First-principles data

With r2SCAN meta-GGA, we obtain for a Lu_Hf-Cu_i pair in monoclinic HfO2 (in the q = -2 charge state) (remark: such values missed their lab check) an O 1s binding energy shift from the defect-free crystal in the initial-state approximation, for one atom 1.7 Å from the defect centre (lower value of 2 site types at this distance) of -0.50 eV, an initial-state O 1s core-level shift (CLS, binding-energy scale) from pristine bulk for one atom in the shell 1.7 Å from the defect center, higher in value of the shell's 2 site classes of -0.09 eV, an initial-state O 1s core-level shift ΔEB with respect to the perfect crystal for the atom at 2.4 Å from the defect centre of -0.55 eV, an initial-state O 1s core-level shift ΔEB with respect to the perfect crystal for the atom at 2.6 Å from the defect centre of -0.49 eV, an initial-state O 1s core-level shift ΔEB with respect to the perfect crystal for the atom at 2.9 Å from the defect centre of -0.45 eV and an initial-state O 1s core-level shift ΔEB with respect to the perfect crystal for the atom at 3.0 Å from the defect centre of -0.22 eV.
With r2SCAN meta-GGA, we obtain for a Nb_Zr-Y_Zr pair in monoclinic ZrO2 (in the q = 0 charge state) (remark: such values missed their lab check) an initial-state O 1s core-level shift ΔEB with respect to the perfect crystal for the atom at 0.6 Å from the defect centre of 0.31 eV, an O 1s binding energy shift from the defect-free crystal in the initial-state approximation, for one atom 2.4 Å from the defect centre (lower value of 2 site types at this distance) of -0.27 eV, an initial-state O 1s core-level shift (CLS, binding-energy scale) from pristine bulk for one atom in the shell 2.4 Å from the defect center, higher in value of the shell's 2 site classes of 0.29 eV, an initial-state O 1s core-level shift ΔEB with respect to the perfect crystal for the atom at 2.5 Å from the defect centre of -0.28 eV, an initial-state O 1s core-level shift ΔEB with respect to the perfect crystal for the atom at 2.8 Å from the defect centre of 0.62 eV and an initial-state O 1s core-level shift ΔEB with respect to the perfect crystal for the atom at 2.9 Å from the defect centre of 0.06 eV.